Calculated properties

Ti5Cu (Cmmm, no. 65) | SevenNet-0 (machine-learned potential) (remark: without LO-TO splitting) | highest zone-center phonon: 174 cm-1
Ti6C2N (P4_2/mnm, no. 136) | DFT-PBEsol (remark: without LO-TO splitting) | highest zone-center phonon: 702 cm-1
Ca3Ir2Zn3 (Cmcm, no. 63) | DFT-PBEsol (remark: without LO-TO splitting) | highest zone-center phonon: 234 cm-1
MoFe4 (I4/m, no. 87) | DFT-PBEsol (remark: without LO-TO splitting) | highest zone-center phonon: 304 cm-1